Crystal; Symmetry; Case; Functional; Remark; Work function Φ [eV]
ZrAu2; -; film, in (100) orientation,, ≈7 Å thick, Au → Cu substitution at the outermost Au sites; HSE12s; doubtful; 3.62
Zr4RuRh; #123; (101) facet, thickness t = 12.5 Å; OFR2; -; 3.03
WNi8; #139; (001) facet, thickness t = 7.1 Å; WC; -; 4.57
β-tungsten diphosphide; -; (100) facet, thickness t = 4.7 Å; GGA-PBEsol; -; 4.66
Y2Pt6Si; #166; (0001) facet, thickness t = 11.5 Å; mBEEF; doubtful; 5.08
Ru5GeSi4; #123; (110) facet, thickness t = 8.3 Å; N12; -; 4.61
RuRhAlSi; F-43m; (110) surface, 4.2 Å film; r²SCAN; -; 4.82
V3B2; #127; (100) facet, thickness t = 8.5 Å; GGA-PBEsol; -; 4.22
SrRhBi; #11; (010) facet, thickness t = 11.3 Å; HSE06; -; 3.34
Co2PtNi2Al5; #123; (110) facet, thickness t = 6.0 Å; vdW-DF2; -; 5.02
ZrTaC2; -; film, in (010) orientation,, with a thickness of about 9 Å; GGA-PBEsol; -; 3.60
NpOs2Si2; #139; (100) facet, thickness t = 6.2 Å; r²SCAN; doubtful: the cell isn't fully relaxed; 4.30
SrCuGe; #109; (110) facet, thickness t = 4.6 Å; r²SCAN; -; 2.56
B5P2AsSb2; Imm2; (010) surface, 5.1 Å film; r2SCAN+SOC; doubtful; 5.39
Nb2Ni7; #12; (001) facet, thickness t = 11.7 Å; r²SCAN; -; 5.10
Ti2AgAl3; #65; (010) facet, thickness t = 6.2 Å; LDA; -; 4.38
Sc3PdO; Cmcm; (110) surface, 6.4 Å film; HSE06; -; 2.78
YZn2Ga; #194; (10-10) facet, thickness t = 11.1 Å; GGA-PBEsol; -; 3.20
La3Bi2Te; #71; (001) facet, thickness t = 13.8 Å; r²SCAN; -; 3.33
PdNiGe2; #11; (010) facet, thickness t = 5.3 Å; HSE06; -; 4.43
PdCuGa; -; film, in (100) orientation,, with a thickness of about 8 Å; r²SCAN; -; 4.49
NbRh2Al; -; film, in (110) orientation,, with a thickness of about 8 Å; GGA-PBEsol; -; 4.62
La2Zr3Zn2; -; film, in (11-20) orientation,, ~8 Å thick, indexed on the ordered crystal's axes; HSE06; doubtful: this k-mesh is coarse for a metal; 3.37
TaCu2Al; P4/mmm; (110) surface, 8.1 Å film; r2SCAN+SOC; -; 4.42